Crystal & Space group & Case & Theory & Remark & Conduction-band effective mass [m₀] \\
\hline
BaCaMnO4 & I4mm & - & MS-PBEl & doubtful & 0.41 \\
LaAsO$_3$ & R3m, No. 160 & - & r2SCAN & - & 1.03 \\
BaHfTa2O8 & P-3m1 & - & PBEsol & - & 0.96 \\
Rb$_2$O$_8$IBr & I$\bar{4}$m2, No. 119 & - & PBEsol & - & 0.70 \\
CsGeO$_6$Cl & P312, No. 149 & - & r2SCAN+D3(BJ) & - & 0.72 \\
Cs$_3$Rb$_2$AuSbAs & R3m, No. 160 & - & HSE06 & - & 0.21 \\
scandium niobate & I4$_1$/a, No. 88 & - & r2SCAN & - & 1.84 \\
LaLiCdAs$_2$ & P3m1, No. 156 & biaxial ε$_∥$ = -1.5%, (0001) plane & r2SCAN & - & 0.47 \\